Simulation summary

Cs2Co3N2S in P6/mmm by PET-OMat-S (machine-learned potential) -> second-order elastic constant C11 76.10 GPa, second-order elastic constant C12 77.21 GPa, second-order elastic constant C13 3.90 GPa, second-order elastic constant C33 21.09 GPa, second-order elastic constant C44 -1.03 GPa
La₂GeBr₂ in R-3m, on the lattice of La2GeI2 by rev-vdW-DF2 -> second-order elastic constant C11 51.67 GPa, second-order elastic constant C12 10.76 GPa, second-order elastic constant C13 -2.01 GPa, second-order elastic constant C33 -3.35 GPa, second-order elastic constant C44 1.13 GPa
HgSnSe2 in R-3m by MACE-MPA-0 (machine-learned potential) -> second-order elastic constant C11 69.98 GPa, second-order elastic constant C12 45.01 GPa, second-order elastic constant C13 43.93 GPa, second-order elastic constant C33 69.32 GPa, second-order elastic constant C44 1.18 GPa
Pt3CoAl4 in R3 by EAM (force field) -> second-order elastic constant C11 158.2 GPa, second-order elastic constant C12 153.8 GPa, second-order elastic constant C13 125.4 GPa, second-order elastic constant C33 172.9 GPa, second-order elastic constant C44 2.52 GPa